WC predicts that WCo4Ga3 in P4/mmm has a density of states within about 0.2 eV of the Fermi level of 0.621 states/eV per atom.

HSE06 gives VPt in P4/nmm (on the lattice of VNi) a density of states within about 0.2 eV of the Fermi level of 0.401 states/eV per atom and a mean Fermi velocity of 6.202 10⁵ m/s.

r²SCAN predicts that Tl$_{2}$WF$_{6}$ in P$\bar{3}$m1 has a density of states within about 0.2 eV of the Fermi level of 1.308 states/eV per atom, an elastic constant C11 of 32.56 GPa, an elastic constant C12 of 41.63 GPa, an elastic constant C13 of 25.13 GPa, an elastic constant C33 of 39.84 GPa and an elastic constant C44 of 12.13 GPa.

PBEsol predicts that CaRuPb$_{2}$O$_{6}$ in R$\bar{3}$ (+3% uniaxial strain parallel to [1$\bar{1}$00]) has a density of states within about 0.2 eV of the Fermi level of 0.379 states/eV per atom, a spin polarisation near the Fermi level of 26.92 %, a largest spin moment on one atom of 0.852 μB, an energy relative to the unstrained cell of 3.974 meV/atom and a uniaxial stress, positive in tension of 3.055 GPa.

HSEsol gives Co$_{2}$Pd$_{2}$Cu$_{3}$ in Imm2 (+2% uniaxial strain parallel to [100]) a density of states within about 0.2 eV of the Fermi level of 0.299 states/eV per atom, a spin polarisation near the Fermi level of -33.39 % and a largest spin moment on one atom of 2.396 μB.

PBEsol gives Hg2CuTi-type Ti$_{2}$FeGa (+2.4% uniaxial strain parallel to [111]) a density of states within about 0.2 eV of the Fermi level of 1.633 states/eV per atom, a mean Fermi velocity of 1.487 10⁵ m/s, an energy relative to the unstrained cell of 3.087 meV/atom and a uniaxial stress, positive in tension of 3.130 GPa.

r²SCAN predicts that Ir$_{2}$PbB$_{2}$ in I4/mmm (remark: doubtful) has a density of states within about 0.2 eV of the Fermi level of 0.465 states/eV per atom.

HSEsol predicts that Zr$_{3}$AlN in Cmcm (+1.5% uniaxial strain parallel to [001]) has a density of states within about 0.2 eV of the Fermi level of 0.374 states/eV per atom, an energy relative to the unstrained cell of 2.761 meV/atom and a uniaxial stress, positive in tension of 3.362 GPa.

HSE06 gives Cr$_{3}$Au$_{5}$ in Cmmm (P = 6 GPa) (remark: not the ground state) a density of states within about 0.2 eV of the Fermi level of 0.272 states/eV per atom, a spin polarisation near the Fermi level of -4.54 % and a largest spin moment on one atom of 4.138 μB.

v2-sregTM predicts that ZrV$_{2}$C in Cmcm (+2.4% biaxial strain in (010), no Poisson relaxation) has a density of states within about 0.2 eV of the Fermi level of 0.776 states/eV per atom.

LDA predicts that CuO in Cmce (-0.5% uniaxial strain parallel to [100]) has a density of states within about 0.2 eV of the Fermi level of 0.719 states/eV per atom.

BEEF-vdW gives In$_{4}$S$_{2}$SeTe$_{3}$ in Imm2 a density of states within about 0.2 eV of the Fermi level of 0.387 states/eV per atom.

r²SCAN predicts that TiMnAu$_{4}$Zn$_{2}$ in P4/mmm has a density of states within about 0.2 eV of the Fermi level of 0.509 states/eV per atom, a spin polarisation near the Fermi level of -4.12 % and a largest spin moment on one atom of 4.176 μB.

HSE06 predicts that CaCd in Pnma has a density of states within about 0.2 eV of the Fermi level of 0.602 states/eV per atom, a shear modulus (Hill average) of 14.58 GPa, a Young's modulus (Hill average) of 37.41 GPa, a Poisson's ratio (Hill average) of 0.283, a longitudinal speed of sound in a polycrystal of 3.422 km/s and a transverse speed of sound in a polycrystal of 1.883 km/s.

LDA gives Zr$_{2}$Sn in I4/mcm a density of states within about 0.2 eV of the Fermi level of 0.532 states/eV per atom.

r²SCAN predicts that V5Ir in Cmmm (at 6 GPa) has a density of states within about 0.2 eV of the Fermi level of 0.713 states/eV per atom.